Simulation summary

r²SCAN run on In on Hf's site in amorphous Hf41Si11N48, mean over sites (remark: not checked against measurements; a learned potential made the glass; other atoms move most in some hops; some hops end in hardly any well; sites were chosen for an easy hop of the host's atom) finished: migration barrier into a neighboring Hf vacancy = 0.44 eV